Simulation summary

Task: estimate the PBEsol result for CeBaNaAsO₆ (space group F4̄3m, No. 216) ((001) plane strained biaxially by -1.5%).
Answer: static relative permittivity 33.1

Task: estimate the PBEsol result for MnCrTi2O6 (space group R3) (remark: not the ground state).
Answer: average volume per atom 10.1 Å³ per atom

Task: estimate the PBE result for Sn₂NiCu₃Ag₂ (space group Amm2, No. 38).
Answer: computed bandgap 0.00 eV

Task: estimate the PBE result for Hg₆TeS₂Se₃ (space group Cm, No. 8).
Answer: Hg-site bond distance averaged over the first neighbor shell 3.044 Å